Calculated properties

We ran PBEsol ΔSCF on r2SCAN+rVV10 geometries on a surface O atom (bonded to 2 Hf, and to Si of the adsorbate; 0.5 Å below the adsorbate-free surface's top heavy atom) beside intact adsorbed Si(OEt)4 on bare (001) surface of monoclinic HfO2 (coverage 0.95 × 10¹⁴ cm⁻²) (remark: its lab check passed, but had no case like this; the surface is metastable, as it has a lower form; partly dissociated, with a bond stretched by over 18%; at best metastable, as a reacted form is lower) and found that its core-level O 1s binding energy (from the vacuum level of the adsorbate-free surface, calibrated to one measured line) is 536.47 eV and its core-level O 1s binding-energy shift (relative to the substrate's own line) is 0.28 eV.
We ran PBEsol ΔSCF on r2SCAN+rVV10 geometries on a surface O atom (bonded to H and Al, and to Zr of the adsorbate; 0.1 Å below the adsorbate-free surface's top heavy atom) beside the adsorbed product of the step O-H* + ZrCp(NMe2)3 → O-Zr(C5H5)(NMe2)2* + HNMe2 on (0001) face of alpha-phase Al2O3, hydroxylated to 5.1 terminally bound and 5.1 bridge-bonded OH per nm² (coverage 0.73 × 10¹⁴ cm⁻²) (remark: its lab check passed, but had no case like this; the product may have lower forms) and found that its core-level O 1s binding energy (from the vacuum level of the adsorbate-free surface, calibrated to one measured line) is 538.62 eV and its core-level O 1s binding-energy shift (relative to the substrate's own line) is 2.11 eV.
We ran HSE06 ΔSCF on r2SCAN+rVV10 geometries on a surface O atom (bonded to 2 Si, and to Al of the adsorbate; 3.0 Å below the adsorbate-free surface's top heavy atom) beside the adsorbed product of the step O-H* + AlMe3 → O-AlMe2* + CH4 on SiO2 (amorphous, dried, strained and exposed Si, free OH: 1.4/nm²) (coverage 0.69 × 10¹⁴ cm⁻²) (remark: its lab check passed, but had no case like this; one small patch, and a learned potential made the glass; the surface is metastable, as it has a lower form; the product may have lower forms) and found that its core-level O 1s binding energy (from the vacuum level of the adsorbate-free surface, calibrated to one measured line) is 538.85 eV and its core-level O 1s binding-energy shift (relative to the substrate's own line) is 0.69 eV.
When an O atom (bonded to 3 W at 2.06 to 2.35 Å and 1 Hf at 2.06 Å; 2.6 Å from the defect's centre; 1.4 Å outside the electrode's outer plane) at interstitial O (1.3 Å outside the electrode's outer plane) in a stack of amorphous HfO2 layer between (110)-oriented tungsten electrodes with an additional 6.2 oxygen atoms per square nanometre is calculated with LAK ΔSCF on r2SCAN geometries (remark: atoms' shifts narrowly missed their lab check; one small model of the interface; the stack has a lower, rebuilt form; includes a wider rearrangement of the stack; the oxide's binding energies are probably too high), the core-level O 1s binding energy (from the Fermi level, calibrated to one measured line) is 531.19 eV.
When an O atom (bonded to O, and to As of the surface) of intact adsorbed O3 on bare GaAs(110) (coverage 0.74 per nm²) is calculated with PBEsol ΔSCF on r2SCAN+rVV10 geometries (remark: its lab check passed, but had no case like this; at best metastable, as a reacted form is lower; a bond of the surface opens; less sure, as electrons probably drifted into a level that the hole pulls down), the core-level O 1s binding energy (from the vacuum level of the adsorbate-free surface, calibrated to one measured line) is 537.09 eV.
We ran HSE06 ΔSCF on r2SCAN+rVV10 geometries on a surface O atom (bonded to Ti, and to Ti of the adsorbate; 0.5 Å below the adsorbate-free surface's top heavy atom) beside the adsorbed product of the step O-H* + TiBr4 → O-TiBr3* + HBr on hydroxylated anatase TiO2(001), with 4.7 terminal OH per nm² (coverage 0.78 per nm²) (remark: its lab check passed, but had no case like this; the real surface's full reconstruction is left out; the product may have lower forms) and found that its core-level O 1s binding energy (from the vacuum level of the adsorbate-free surface, calibrated to one measured line) is 535.80 eV and its core-level O 1s binding-energy shift (relative to the substrate's own line) is 0.05 eV.
When a surface O atom (bonded to 3 Ir, and to Ge of the adsorbate; 0.1 Å above the adsorbate-free surface's top heavy atom) beside intact adsorbed GeCl4 on (2×2) phase of fcc-site O on Ir(111) at 1/4 ML coverage (coverage 0.98 × 10¹⁴ cm⁻²) is calculated with r2SCAN ΔSCF on r2SCAN+rVV10 geometries (remark: its lab check passed, but had no case like this; at best metastable, as a reacted form is lower), the core-level O 1s binding energy (from the Fermi level, calibrated to one measured line) is 530.64 eV.
When a surface O atom (bonded to H and 3 La; 0.5 Å above the adsorbate-free surface's top heavy atom) beside reacted H2S (split into SH (on La) and H (on O)) on bare hexagonal La2O3(0001) surface (coverage 0.83 × 10¹⁴ cm⁻²) is calculated with r2SCAN ΔSCF on r2SCAN+rVV10 geometries (remark: its lab check passed, but had no case like this; other products may be lower; a little less sure, as it converged slowly), the core-level O 1s binding energy (from the vacuum level of the adsorbate-free surface, calibrated to one measured line) is 536.05 eV.
When a surface O atom (bonded to H and Zn, and to Ga of the adsorbate; 0.6 Å above the adsorbate-free surface's top heavy atom) beside the adsorbed product of the step O-H* + Ga(NMe2)3 → O-Ga(NMe2)2* + HNMe2 on hydroxylated (0001) surface of wurtzite ZnO with 5.6 bridging OH groups per nm² (coverage 0.92 × 10¹⁴ cm⁻²) is calculated with HSE06 ΔSCF on r2SCAN+rVV10 geometries (remark: its lab check passed, but had no case like this; the slab has an unscreened polarization field; the slab's own field lowers the top's lines by roughly 0.2 eV against the substrate's; the product may have lower forms), the core-level O 1s binding energy (from the vacuum level of the adsorbate-free surface, calibrated to one measured line) is 534.99 eV and the core-level O 1s binding-energy shift (relative to the substrate's own line) is 1.88 eV.
When an O atom (bonded to H and C, and to In of the surface; donating an H bond to O) of intact adsorbed iPrOH on bare bixbyite In2O3(111) (coverage 0.56 per nm²) is calculated with PBEsol ΔSCF on r2SCAN+rVV10 geometries, the core-level O 1s binding energy (from the vacuum level of the adsorbate-free surface, calibrated to one measured line) is 537.91 eV and the core-level O 1s binding-energy shift (relative to the substrate's own line) is 2.80 eV.
We ran PBEsol ΔSCF on r2SCAN+rVV10 geometries on an O atom (in C5HF6O2, which has no bond to the surface; bonded to C; accepting 2 H bonds from O; one of 2 alike) of reacted hexafluoroacetylacetone (enol) (split into C5HF6O2 (with no bond to the surface) and H (on O)) on GaN(0001) with 75% OH and 25% H2O on the top-layer Ga sites (coverage 0.95 × 10¹⁴ cm⁻²) (remark: its lab check passed, but had no case like this; the slab has an unscreened polarization field; the surface is metastable, as it has a lower form; the slab's own field lowers the top's lines by roughly 0.2 eV against the substrate's; other products may be lower) and found that its core-level O 1s binding energy (from the vacuum level of the adsorbate-free surface, calibrated to one measured line) is 536.49 eV.
When a surface O atom (bonded to Zr, and to C of the adsorbate; 0.5 Å above the adsorbate-free surface's top heavy atom) beside reacted CF2 (split into CF (on O and Zr) and F (on Zr)) on bare monoclinic ZrO2(-111) (coverage 0.75 per nm²) is calculated with r2SCAN ΔSCF on r2SCAN+rVV10 geometries (remark: its lab check passed, but had no case like this; other products may be lower), the core-level O 1s binding energy (from the vacuum level of the adsorbate-free surface, calibrated to one measured line) is 537.76 eV, the core-level O 1s binding-energy shift (relative to the substrate's own line) is 2.61 eV, the initial-state part of the O 1s shift (relative to the substrate's own line) is 1.41 eV and the final-state (screening) part of the O 1s shift (relative to the substrate's own line) is 1.20 eV.
When a surface O atom (bonded to 3 Ga; 0.1 Å above the adsorbate-free surface's top heavy atom) beside reacted TaCl5 (split into Cl4Ta (on Ga and O) and Cl (on Ga)) on pristine (010) facet of β-phase Ga2O3 (coverage 0.73 × 10¹⁴ cm⁻²) is calculated with HSE06 ΔSCF on r2SCAN+rVV10 geometries (remark: its lab check passed, but had no case like this; the surface is metastable, as it has a lower form; other products may be lower), the core-level O 1s binding energy (from the vacuum level of the adsorbate-free surface, calibrated to one measured line) is 536.36 eV and the core-level O 1s binding-energy shift (relative to the substrate's own line) is 0.07 eV.
We ran HSE06 ΔSCF on r2SCAN+rVV10 geometries on an O atom (in C2HF3O2; bonded to C, and to Si of the surface) of reacted CF3COOH (inserted into a surface Si-N bond) on non-crystalline Si2N2O with 1.7 NH2, 3.4 OH and 3.4 NH terminations per nm² (coverage 0.85 × 10¹⁴ cm⁻²) (remark: its lab check passed, but had no case like this; one small patch, and a learned potential made the glass; the surface is metastable, as it has a lower form; other products may be lower) and found that its core-level O 1s binding energy (from the vacuum level of the adsorbate-free surface, calibrated to one measured line) is 537.55 eV and its core-level O 1s binding-energy shift (relative to the substrate's own line) is 1.23 eV.
When an O atom (in C2H3O2; bonded to C, and to Sn of the surface; one of 2 alike) of reacted acetic acid (split into C2H3O2 (on Sn) and H (on O)) on bare rutile SnO2(110) (coverage 0.78 per nm²) is calculated with HSE06 ΔSCF on r2SCAN+rVV10 geometries (remark: its lab check passed, but had no case like this; other products may be lower), the core-level O 1s binding energy (from the vacuum level of the adsorbate-free surface, calibrated to one measured line) is 538.63 eV and the core-level O 1s binding-energy shift (relative to the substrate's own line) is 1.63 eV.
We ran PBEsol ΔSCF on r2SCAN+rVV10 geometries on a surface O atom (bonded to 2 Ru, and to Si of the adsorbate; 0.6 Å above the adsorbate-free surface's top heavy atom) beside reacted SiMeCl3 (split into CH3ClSi (on O and Ru) and 2 × Cl (on Ru)) on Ru(0001)-p(2×2)-O (θ = 1/4, hcp sites) (coverage 0.99 × 10¹⁴ cm⁻²) (remark: its lab check passed, but had no case like this; other products may be lower) and found that its core-level O 1s binding energy (from the Fermi level, calibrated to one measured line) is 530.15 eV.